1. SnCoMn₂ [F4̄3m, #216], (110)-oriented surface, 8.4 Å thick layer: DFT-r2SCAN work function Φ 4.38 eV
2. CaSc4Pd5 [P4/mmm], (110) surface, 7.0 Å film: DFT-r2SCAN work function Φ 3.46 eV
3. PdHfAs [P6̄2m, #189], (101̄0)-oriented surface, 5.7 Å thick layer: rev-vdW-DF2 work function Φ 3.97 eV
4. Zn₄AgAu₃ [R3̄m, #166], (112̄0)-oriented surface, 6.6 Å thick layer: DFT-HSE06 work function Φ 4.61 eV
5. Mn₂YB₂ [I4/mmm, #139], (100)-oriented surface, 5.1 Å thick layer: DFT-HSE06 (remark: doubtful) work function Φ 4.04 eV
6. hafnium indium carbide [R3m, #160], (112̄0)-oriented surface, 9.8 Å thick layer: DFT-HSE06 work function Φ 3.36 eV
7. Ag₂Au₈Cr [P1̄, #2], (001)-oriented surface, 7.6 Å thick layer: HISS (remark: not the ground state) work function Φ 4.67 eV
8. Nb₂ZrC₂, (100)-oriented slab, thickness: approx. 10 Å, indexing: ordered cell, substitution: Ge for outermost C: DFT-PBEsol work function Φ 4.57 eV
9. Mn₃Nb₂Ti [P4/mmm, #123], (110)-oriented surface, 4.2 Å thick layer: AM05 work function Φ 3.90 eV
10. GaMg₃ [Pm3̄m, #221], (111)-oriented surface, 5.0 Å thick layer: DFT-HSE06 work function Φ 3.98 eV
11. Mo2ReSSe5 [Cm], sheet, 2 layers: BEEF-vdW (remark: doubtful) work function Φ 4.27 eV
12. Al₃GaW₃Ge₂ [C2, #5], (001)-oriented surface, 6.7 Å thick layer: optPBE-vdW work function Φ 4.42 eV
13. SnAu₂ [I4/mmm, #139], (110)-oriented surface, 13.1 Å thick layer: DFT-r2SCAN work function Φ 4.55 eV
14. Ni2AuCu8, (001) film, about 11 Å thick (on the ordered crystal's own axes), with Pt for the outermost Cu: DFT-PBEsol work function Φ 5.01 eV
15. GaIn₃Mg₄ [P4/mmm, #123], (110)-oriented surface, 9.1 Å thick layer: DFT-PBEsol work function Φ 3.96 eV
16. PtPS [P2₁3, #198], (001)-oriented surface, 5.8 Å thick layer: TM work function Φ 4.91 eV
17. Hf3In4 [P4/mbm], (100) surface, 15.2 Å film: DFT-HSE06 work function Φ 3.76 eV
18. Zn₂Sc [P6₃/mmc, #194], (101̄0)-oriented surface, 4.5 Å thick layer: optPBE-vdW work function Φ 3.69 eV
19. AlWNbTi [P4mm, #99], (110)-oriented surface, 9.2 Å thick layer: r2SCAN+D3(BJ)-ATM work function Φ 4.70 eV
20. RuV₃ [Fm3̄m, #225], (110)-oriented surface, 8.4 Å thick layer: r2SCAN+SOC work function Φ 4.73 eV
21. RhRu₄ [P3̄m1, #164], (0001)-oriented surface, 21.3 Å thick layer: DFT-HSE06 work function Φ 4.96 eV
22. Sc2TeS [P63/mmc], (11-20) surface, 3.8 Å film: DFT-r2SCAN work function Φ 3.77 eV
23. FeAs₄ [C2/m, #12], (001)-oriented surface, 4.6 Å thick layer: rev-vdW-DF2 work function Φ 4.82 eV
24. AlIrFeNb [F4̄3m, #216], (110)-oriented surface, 6.4 Å thick layer: HISS work function Φ 4.77 eV